Computed values

orthorhombic Cs₂GeCl₃Br in Fmm2, #42
functional: PBEsol
volume: 34 Å³ per atom

hexagonal Nb₄AlC₂P in P6̄m2, #187
functional: LDA
density of states within about 0.4 eV of the Fermi level: 0.388 states/eV per atom

monoclinic BaSnZnSb₂ in Cc, #9
functional: HSE12s
density of states within about 0.4 eV of the Fermi level: 0.098 states/eV per atom

trigonal ordered Mg₀.₅Zn₁.₅Y in P3̄m1, #164, Sr dopant on an Y site (site 3 of 3), 1 out of 12
functional: PBEsol
substitution energy: 0.9 eV